First-principles data

- Hf₂TiO₆ (Pbcn): hybrid DFT (HSE06) calculated lowest direct bandgap 5.15 eV